With DFT-r2SCAN, we obtain for a Zn atom (neighbours O at 1.97, 2.05, 2.12 and 2.15 Å; H at 1.70 Å; nearest metal Ga at 2.87 Å; 1.7 Å from the defect) at interstitial H (charge -1; as H on metal; nearest metals Zn at 1.7 Å, Ga at 1.9 Å, In at 3.0 Å, In at 3.3 Å and Zn at 3.4 Å) in amorphous InGaZnO4 (remark: not checked against measurements; a learned potential made the glass; usually not the lowest form at this charge; without the cell's charged background, about 0.2 eV higher per unit of positive charge; with the core hole its sign may differ) a Zn 1s BE shift (initial state only) vs. mean Zn BE of the defect-free film of -0.20 eV and a Zn 1s BE shift (initial state only, same atom, defective minus pristine) of -0.30 eV.